DFT results

formula & symmetry & case & functional & remark & result & experiment \\
\hline
Ho3AuO6 & P-1 & - & HSE06 & 4f levels left out & calculated minimum direct energy gap 3.74 eV & - \\
(PCl$_{4}$)(ICl$_{2}$) & P$\bar{4}$2$_{1}$m & - & r²SCAN+rVV10 & - & density ρ 2.56 g cm⁻³; energy relative to competing phases -19 meV per atom; E$_{coh}$ per atom 2.32 eV per atom & density = 2.53 g/cm³ (tetragonal, single crystal, X-ray density from lattice constants, X-ray diffraction) \\
Sr(OH)F & Cm & - & r²SCAN+rVV10 & - & atomic volume 12.2 Å3/atom & - \\
Sn$_{2}$AsP & P4/mmm & NM calculation & r2SCAN & - & atomic volume 22.6 Å3/atom & - \\
KAg$_{2}$I$_{3}$ & P2$_{1}$/m & - & HSEsol & - & calculated VBM–CBM gap 3.24 eV & - \\
L12 TaCo$_{3}$ & - & - & PBE & - & density ρ 12.36 g cm⁻³; energy relative to competing phases 7 meV per atom; E$_{coh}$ per atom 6.04 eV per atom; electronic DOS g(E$_{F}$) 0.83 per eV per atom & density = 12.25 g/cm³ (α, Cu3Au type, X-ray density, metastable phase, X-ray diffraction) \\
LiEu$_{2}$CuSb$_{2}$ & P$\bar{3}$m1 & - & r2SCAN & - & shear modulus G 35.1 GPa; E-modulus 84 GPa & - \\
LiTaN$_{2}$ & R$\bar{3}$m & - & r²SCAN+rVV10 & - & E$_{form}$ -1.27 eV per atom & - \\